Calculated properties

We ran DFT-r2SCAN on LaCuGaGe2 [I-4m2] and found that its electric field gradient (EFG) Vzz at lanthanum nuclei is 5.34 ×10²¹ V/m², its asymmetry parameter of the electric field gradient at La is 0.00, its abs(CQ) for La is 26.6 MHz, its highest nuclear quadrupole resonance frequency of lanthanum is 5.70 MHz, its electric field gradient (EFG) Vzz at copper nuclei is -1.87 ×10²¹ V/m² and its asymmetry parameter of the electric field gradient at Cu is 0.00.

We ran r2SCAN+rVV10 on CaLaTe2 [P63/mmc] and found that its minimum calcium–tellurium bond distance d_min is 3.14 Å and its minimum lanthanum–tellurium bond distance d_min is 3.28 Å.